First-principles data

Compound	Space group	Theory	Volume per atom [A^3/atom]
orthorhombic CdSb2	Pna2_1	DFT-r2SCAN	36
monoclinic CsBeAs	C2/m	DFT-PBEsol	28